The Pd–vacancy pair moving on the Ni sublattice in fcc Ni (path: the lowest for long-range travel) was studied in DFT-PBEsol, where its migration barrier equals 1.16 eV. Within RPBE on r²SCAN geometries, Fe interstitial migration in hexagonal B2Ta (#191) (remark: not checked against measurements) is found to have a migration barrier (within the (001) plane) of 2.95 eV, a upper bound on the migration barrier (in all three dimensions) of 3.20 eV, a solution energy at the highest saddle (against bulk Fe) of 7.18 eV, an energy of the true interstitial above the lowest form, where it takes a host atom's site of 2.59 eV and a migration barrier as a true interstitial, never resting on a host atom's site of 0.36 eV. Within RPBE on r²SCAN geometries, Fe interstitial migration in tetragonal Mo2N (#141) (remark: not checked against measurements; the host's order may not be its lowest; the perfect host can distort, which makes this less sure) is found to have a migration barrier (in all three dimensions) of 1.08 eV and a solution energy at the highest saddle (against bulk Fe) of 4.24 eV. Fe interstitial migration in cubic Ta (#229) was studied in DFT-r2SCAN (remark: not checked against measurements; activation energies built on it missed their lab check), where its migration barrier (in all three dimensions) equals 0.15 eV. Vacancy-mediated migration of Be in trigonal NNb2 (#162) (substituting for Nb, as a complex with a vacant Nb site) was studied in PBEsol on r²SCAN geometries (remark: not checked against measurements; activation energies built on it missed their lab check), where its migration barrier (within the (001) plane) equals 2.62 eV, its upper bound on the migration barrier (in all three dimensions) equals 3.09 eV and its top of the highest hop in which the guest moves (above the lowest guest-vacancy pair) equals 2.62 eV. Within DFT-PBEsol, Y migration by the vacancy mechanism in zinc-blende InP (F-43m) (path: the lowest for long-range travel, on In's site, paired with a vacancy of In, charge -3) is found to have a migration barrier of 1.57 eV. Vacancy-mediated migration of Ag in orthorhombic RhSi (#62) (replacing silicon, paired with a silicon vacancy, b the shortest and c the longest axis) was studied in PBEsol on r²SCAN geometries (remark: not checked against measurements; activation energies built on it missed their lab check), where its migration barrier (along [010]) equals 0.84 eV, its upper bound on the migration barrier (in all three dimensions) equals 2.10 eV and its top of the highest hop in which the guest moves (above the lowest guest-vacancy pair) equals 0.27 eV. diffusion of the interstitial F along the (211) twin boundary in C11b WSi2 was studied in DFT-PBEsol (remark: not checked against measurements; some host atoms leave their sites in the lowest form), where its migration barrier (along [1-20]) equals 1.25 eV, its migration barrier (along [21-5]) equals 1.25 eV, its migration barrier in the easiest direction minus the bulk's equals 0.95 eV and its migration barrier in the easiest direction minus the bulk's, plus the segregation energy equals -2.16 eV. Ti interstitial migration in hexagonal NbSi2 (#180) was studied in PBEsol on r²SCAN geometries (remark: not checked against measurements), where its migration barrier (along [001]) equals 0.49 eV, its migration barrier (in all three dimensions) equals 0.69 eV and its solution energy at the highest saddle (against bulk Ti) equals 4.36 eV. Vacancy-mediated migration of Pt in hexagonal NTa (#189) (substituting for Ta, as a complex with a vacant Ta site) was studied in DFT-r2SCAN (remark: not checked against measurements; activation energies built on it missed their lab check), where its migration barrier (along [001]) equals 3.56 eV, its upper bound on the migration barrier (in all three dimensions) equals 5.51 eV and its top of the highest hop in which the guest moves (above the lowest guest-vacancy pair) equals 3.56 eV. Vacancy-mediated migration of K in cubic AlOs (#221) (substituting for Os, as a complex with a vacant Os site) was studied in PBEsol on r²SCAN geometries (remark: not checked against measurements; an upper bound; activation energies built on it missed their lab check), where its migration barrier (in all three dimensions) equals 3.22 eV and its top of the highest hop in which the guest moves (above the lowest guest-vacancy pair) equals 0.34 eV. Within optB86b-vdW on r²SCAN geometries, Rh migration by the vacancy mechanism in RuSi (Pm-3m) (on Ru's site, paired with a vacancy of Ru) (remark: not checked against measurements; an upper bound; sensitive to the numerical settings; activation energies built on it missed their lab check) is found to have a migration barrier (in all three dimensions) of 3.83 eV and a top of the highest hop in which the guest moves (above the lowest guest-vacancy pair) of 3.00 eV. Within DFT-r2SCAN, Mo interstitial migration in tetragonal O4SiZr (#141) (path: the lowest for long-range travel along one line, charge +2) (remark: not checked against measurements) is found to have a migration barrier of 1.08 eV and a migration volume (positive if pressure raises the barrier) of 2.9 Å³. Within DFT-r2SCAN, V migration by the vacancy mechanism in NbAl3 (I4/mmm) (on Al's site, paired with a vacancy of Al) (remark: not checked against measurements; an upper bound; activation energies built on it missed their lab check) is found to have a migration barrier (within the (001) plane) of 1.41 eV, a upper bound on the migration barrier (in all three dimensions) of 1.54 eV and a top of the highest hop in which the guest moves (above the lowest guest-vacancy pair) of 0.90 eV. Within DFT-r2SCAN, vacancy-mediated migration of Si in cubic AlRu (#221) (starting from Si_Ru + V_Ru, lowest-energy pair with Si moved to the Al site) (remark: not checked against measurements; activation energies built on it missed their lab check) is found to have a migration barrier (in all three dimensions) of 2.31 eV and a top of the highest hop in which the guest moves (above the lowest guest-vacancy pair) of 2.31 eV. Vacancy-mediated migration of Sb in hexagonal NNb (#187) (substituting for Nb, as a complex with a vacant Nb site) was studied in RPBE on r²SCAN geometries (remark: not checked against measurements; activation energies built on it missed their lab check), where its migration barrier (within the (001) plane) equals 2.85 eV, its upper bound on the migration barrier (in all three dimensions) equals 3.25 eV and its top of the highest hop in which the guest moves (above the lowest guest-vacancy pair) equals 1.42 eV. Vacancy-mediated migration of Cd in cubic HfN (#225) (substituting for Hf, as a complex with a vacant Hf site) was studied in optB86b-vdW on r²SCAN geometries (remark: not checked against measurements; activation energies built on it missed their lab check), where its migration barrier (in all three dimensions) equals 4.30 eV and its top of the highest hop in which the guest moves (above the lowest guest-vacancy pair) equals 1.18 eV. Within DFT-PBEsol, Mg migration by the interstitial mechanism in zinc-blende ZnS (F-43m) (path: the lowest for long-range travel, charge +2) (remark: not checked against measurements) is found to have a migration barrier of 0.84 eV. diffusion of the pair of substitutional W and a vacancy on Al sites along the Σ5 (310)[001] symmetric tilt grain boundary in CsCl-type IrAl was studied in DFT-r2SCAN (remark: not checked against measurements), where its migration barrier (along [1-30]) equals 5.47 eV. Ge interstitial migration in hexagonal Pd2Si (#189) was studied in PBEsol on r²SCAN geometries (remark: not checked against measurements), where its migration barrier (along [001]) equals 3.26 eV, its upper bound on the migration barrier (in all three dimensions) equals 3.97 eV and its solution energy at the highest saddle (against bulk Ge) equals 3.55 eV. the Ti adatom on Si-terminated C49 TiSi2(021) (top atoms shifted to the lowest form found in the cut's own cell) was studied in RPBE (remark: the same calculation in r2SCAN missed its lab check on pure metals' adatoms; a lower path may exist; may not be converged with the cell's size; uses lower magnetic states in which it wasn't relaxed), where its migration barrier (along [100]) equals 1.07 eV, its activation energy of diffusion, formation plus migration (along [100], stoichiometric crystal at 300 °C) equals 2.57 eV and its migration barrier counted from the lowest metastable state on its path (along [100]) equals 0.75 eV. Mg interstitial migration in hexagonal AlNTi2 (#194) was studied in DFT-r2SCAN (remark: not checked against measurements; a structure wasn't relaxed in its final electronic state), where its migration barrier (within the (001) plane) equals 0.40 eV, its upper bound on the migration barrier (in all three dimensions) equals 7.30 eV and its solution energy at the highest saddle (against bulk Mg) equals 3.65 eV. Pt migration by the vacancy mechanism in Ag (Fm-3m) (path: the lowest for long-range travel, on Ag's site, paired with a vacancy of Ag) was studied in DFT-r2SCAN, where its migration barrier equals 1.20 eV. Vacancy-mediated migration of Cr in orthorhombic MoN (#62) (replacing molybdenum, paired with a molybdenum vacancy, with b < c < a) was studied in DFT-r2SCAN (remark: not checked against measurements; the perfect host can distort, which makes this less sure; activation energies built on it missed their lab check), where its migration barrier (along [010]) equals 2.54 eV, its upper bound on the migration barrier (within the (100) plane) equals 2.65 eV, its upper bound on the migration barrier (in all three dimensions) equals 3.11 eV and its top of the highest hop in which the guest moves (above the lowest guest-vacancy pair) equals 1.91 eV.